Formula, Space group, System, Functional, Remark, Result
clean C54-TiSi2(001) surface, -, "reaction Si-[C3H9Si]* + Hf(NMe2)4 → Si-Hf(NMe2)3* + [C3H9Si]NMe2* (Hf(NMe2)4 = tetrakis(dimethylamido)hafnium) at a full inhibitor layer of (dimethylamino)trimethylsilane (bound by SiMe3(NMe2) → SiC3H9* + C2H6N*; 1.3 per nm²), in-plane cell area 1.57 nm², pressure of the gas 10 Pa", transition-state theory on r2SCAN+rVV10, not checked against measurements; other bonds change too; the slab has a lower form; with estimated vibrations, "base-10 logarithm of the per-site net rate in s⁻¹ at 150 °C, assuming no competing reactions -22.3; base-10 logarithm of the per-site net rate in s⁻¹ at 250 °C, assuming no competing reactions -19.4; base-10 logarithm of the per-site net rate in s⁻¹ at 350 °C, assuming no competing reactions -17.4"
bulk ScF3, Pm-3m, etch reaction ScF3(s) + 2 PMe3(g) → ScF3(PMe3)2(g), r2SCAN+rVV10, -, total reaction energy per atom removed 1.53 eV